First-principles data

trigonal Nb2N in P-31m, no. 162, solute Ag atoms, rich limits from the elemental reference phases or the onset of spontaneous vacancy formation, neglecting secondary compound phases / PBEsol on r2SCAN geometries (remark: the same calculation in r2SCAN missed its lab check) / equilibrium E_a for Nb-vacancy-assisted diffusion from the ground-state site, Nb-rich: 6.23 eV / equilibrium E_a for Nb-vacancy-assisted diffusion from the ground-state site, N-rich: 4.62 eV